First-principles data

hexagonal CdS(101̄0)/hexagonal CdSe(101̄0) interface
functional: r²SCAN+rVV10 with HSE06 band edges
valence band lineup (CdS measured from CdSe): -0.554 eV
conduction band lineup (CdS measured from CdSe): 0.180 eV

Cs₂P₃(111)/RbSmS₂(0001) interface
functional: r²SCAN+rVV10 with HSE06 band edges
remark: 4f levels left out
valence band lineup (Cs₂P₃ measured from RbSmS₂): 1.45 eV
conduction band lineup (Cs₂P₃ measured from RbSmS₂): -0.252 eV

La₂O₂Te(103)/Pr₂O₂Te(103) interface
functional: r²SCAN+rVV10 with HSE06 band edges
remark: 4f levels left out
valence band lineup (La₂O₂Te measured from Pr₂O₂Te): 0.00521 eV
conduction band lineup (La₂O₂Te measured from Pr₂O₂Te): 0.375 eV

Bi₂MoO₆(110)/TiO₂(100) (P4₂/mnm) interface
functional: r²SCAN+rVV10 with HSE06 band edges
valence band lineup (Bi₂MoO₆ measured from TiO₂): 0.163 eV
conduction band lineup (Bi₂MoO₆ measured from TiO₂): -0.167 eV